Calculated properties

monoclinic P21/c HfO<sub>2</sub> with 6.25% cation-site Pr doping and 1.56% of O sites vacant for charge compensation, relaxed lattice parameters and positions (zero stress), one Hf<sub>30</sub>Pr<sub>2</sub>O<sub>63</sub> SQS, no configurational averaging by PBEsol → mean static permittivity (at fixed strain) 18.7, lowest principal static permittivity (at fixed strain) 15.6, middle principal static permittivity (at fixed strain) 19.5, highest principal static permittivity (at fixed strain) 21.1
gas-phase ion-pair formation e⁻ + IrCp(CO)(OH2) → IrCp(CO)⁻ + H2O⁺ + e⁻ by r²SCAN-D4//ωB97X-D3(BJ) (remark: not checked against measurements) → thermochemical threshold energy at 0 K 11.51 eV
gallium antimonide (GaSb) (F-43m), Bi substituting for Sb at the (110) antiphase boundary, defect charge 0, its bulk site taken as zero by r²SCAN (VASP) (remark: not checked against measurements) → site energy (1.2 Å from the fault's middle, beside 3 Ga and 1 Sb) -0.070 eV, site energy (3.2 Å from the fault's middle, beside 4 Ga) -0.003 eV, site energy (5.4 Å from the fault's middle, beside 4 Ga) -0.003 eV
reaction Ru(chd)(CO)3(g) → Ru(s) + 11/2 C(s) + 3/2 CO2(g) + 2 CH4(g), chd: 1,3-cyclohexadiene by optB88-vdW//rev-vdW-DF2 (remark: this method missed its lab check, putting depositions too far uphill) → electronic reaction energy -3.59 eV, reaction free energy with each gas at 1 bar (200 °C) -4.96 eV, reaction free energy with each gas at 1 bar (300 °C) -5.23 eV, reaction free energy with each gas at 1 bar (400 °C) -5.48 eV
rutile titania, Cu incorporated on the Ti sublattice (Cu<sub>Ti</sub>), charge +2, spin 5/2, about C1 symmetry, nucleus: O with 1 Cu at 1.97 Å and 2 Ti at 2.13 to 2.16 Å, 1.97 Å from the atom with the most spin, mean of 3 alike by PBEsol on HSE06 geometries (remark: a lower, rearranged state exists; not a gapped ground state in this method) → isotropic ¹⁷O hyperfine coupling a -11.9 MHz, axial ¹⁷O hyperfine coupling b (A∥ = a + 2b) -15.5 MHz, quadrupole coupling eQVzz/h of ¹⁷O -7.30 MHz, net spin on the atom (in its Voronoi cell) 0.812 electrons
SiOCH, modeled as methylated amorphous SiO<sub>2</sub> with 2.8 Si-CH<sub>3</sub> and 1.4 OH per nm², methanesulfonic acid adsorbed, 1.45 nm² supercell by r²SCAN+rVV10 (remark: one patch of a glass that a learned potential made; the slab may have a lower form) → change in the cell's dipole moment on adsorption (positive if its positive end points outward) -0.46 e Å, zero-point correction to the adsorption energy 0.05 eV, harmonic entropy of adsorption (250 °C, 1 bar) -183 J/(mol K)
gas-phase reaction Ag(NEtMe) → AgH + MeN=CHMe by CCSD(T)//PBE0-D3(BJ) (remark: not checked against measurements) → reaction enthalpy at 298 K 26.7 kJ/mol
gaseous CCl4, name: carbon tetrachloride by binary-encounter-Bethe (BEB) theory on Hartree-Fock orbitals with an ωB97M-V threshold (remark: not checked against measurements) → total electron-impact ionization cross section at 100 eV 13.3 Å², total electron-impact ionization cross section at 200 eV 10.4 Å², total electron-impact ionization cross section at 500 eV 6.01 Å², total electron-impact ionization cross section at 1000 eV 3.61 Å²